DFT results

* Ga₂CoMgSr in P4/mmm, no. 123, magnetic moments reversed on every other (100) plane: r²SCAN theoretical E_g 0.00 eV
* BiCu₃Te₄ in C2/m, no. 12: PET-OMat-S (machine-learned potential) V/N 25.2 Å³/atom
* Tl₅Ir₂Ba in Immm, no. 71, pressure: 4.5 GPa: TM theoretical E_g 0.00 eV
* LiLa2AuO2S2 in P-4m2: evGW0@r2SCAN theoretical E_g 2.79 eV